Calculated properties

Zr5Al2Sn (No. 69), Sn_Zr× (14-fold site), 32-atom simulation cell, with respect to the elemental phases by PBEsol → formation energy 0.02 eV
La3RhAl3Ge2 (No. 157), Al_La×, 27-atom simulation cell, with respect to the elemental phases by HSE06 (remark: doubtful: it includes the strain energy of another functional's geometry) → formation energy 2.45 eV
RbVOBr4 (No. 5), O_i×, 28-atom simulation cell, with respect to the elemental phases by r2SCAN+D3(BJ)-ATM → formation energy -0.22 eV
NbRu2Cu (No. 123), Ru_Cu×, 32-atom simulation cell, with respect to the elemental phases by r2SCAN → formation energy -0.30 eV